| Formula | System | Method | Remark | Solute energy at the most stable free-surface site on either side of the fracture, relative to substitutional solution in bulk Ir (negative = segregates) [eV] |
|---|---|---|---|---|
| Mo at the Σ9 symmetric tilt grain boundary with [1-10] tilt axis and (114) habit plane in fcc Ir | one solute atom per 1.25 nm² | r2SCAN | not checked against measurements; the parted cell's thin grains changed as it relaxed | -0.38 |